Simulation summary

crystal; space group; case; theory; remark; result
NbSi₂; P6₂22; C40, [01-10](0001) shear, all other σ_ij = 0; r2SCAN; -; "interatomic distance of the Si-Si neighbours stretched most by the load at 22.8% strain in shear 2.896 Å; interatomic distance of the Si-Si neighbours stretched most by the load at 24.5% strain in shear 2.970 Å"
α-cristobalite SiO₂(101) with an F coverage of 4.9 nm⁻²; -; "etch step (*O)SiF3 + Cl(g) → *O• + SiClF3(g) (Cl• breaking the last Si-O back bond, from the Si side; once the site has reacted with 2 HF), 1.63 nm^2 surface supercell"; HSE06-D3(BJ)//r2SCAN+rVV10 with a CCSD(T) cluster correction; "not checked against measurements; without the halogen atom's spin-orbit coupling"; "adsorption energy of the reactant in the initial state, negative when bound -0.16 eV; overall reaction energy, separated reactants to separated products 1.64 eV; ΔE_rxn (separated reactants → adsorbed products, before desorption) 1.27 eV"
CHCHCCHO on the (100) surface of iridium; -; -; rev-vdW-DF2; this method missed its lab check; formation energy taking CH₄(g), H₂O(g) and H₂(g) as reference states 3.02 eV
bare monoclinic HfO2(001); -; "C atom (bonded to 3 H and C; one of 2 alike) of intact adsorbed Ru(EtCp)2, coverage 0.95 per nm²"; PBEsol ΔSCF on r2SCAN+rVV10 geometries; "not checked against measurements; the surface is metastable, as it has a lower form; partly dissociated, with a bond stretched by over 18%; a bond of the surface opens"; core-level C 1s binding-energy shift (relative to C bonded to 3 H and C in gaseous Ru(EtCp)2) -0.08 eV